formula & theory & remark & upper bound on log10(k∞/s⁻¹) at 200 °C & upper bound on log10(k∞/s⁻¹) at 300 °C \\
\hline
gas-phase reaction [ZnCl(OMe)]2 → 2 ZnCl(OMe) & a collision-limit estimate on ωB97M-V//PBE0-D3(BJ) & not checked against measurements & -1.9 & 1.8 \\